Computed values

Task: estimate the optB88-vdW//rev-vdW-DF2 result for the reaction Ir(cod)(Cp)* + O* → Ir(cod)* + cyclo[CH(O)CHCHCHCH]* on Ir(211) (cod: 1,5-cyclooctadiene) (remark: the same calculation in rev-vdW-DF2 missed its lab check; an adsorbate's ring lies on the surface, and has nearly left its metal; the saddle is only one stage's, and another may be higher; the barrier may be far too high, as the path may not begin at the reactant's lowest pose; DFT didn't follow the whole path).
Answer: E_act vs. separately adsorbed reactants 2.66 eV